First-principles data

Crystal	Space group	System	Theory	Mean distance to the nearest neighbour [Å]	Distance between the film's outermost nuclei [Å]	Shortest distance between two atoms [Å]
Ta2W5	R-3m	(0001)-oriented surface, 12.9 Å thick film	r²SCAN	2.659	11.50	2.514
Ba2MgAsSb	Cmc2_1	(100)-oriented surface, 4.7 Å thick film	HSE	2.887	7.420	2.640
AgAl3	Pmmn	(100)-oriented surface, 7.3 Å thick film	r²SCAN	2.704	5.788	2.667
anticotunnite Li2S	-	(010)-oriented surface, 3.8 Å thick film	HSE	2.282	2.071	2.281
BaSrCuGe	R3m	(11-20)-oriented surface, 6.5 Å thick film	r²SCAN	2.783	4.738	2.377
HgSbAs	P3m1	(11-20) surface, 9.9 Å film	r²SCAN	2.742	8.570	2.581
B3N2P	I-4m2	(100)-oriented surface, 6.9 Å thick film	r²SCAN	1.603	6.317	1.508
CaAl2O4	P2_1/m	(010)-oriented surface, 9.4 Å thick film	HSE	1.933	7.638	1.822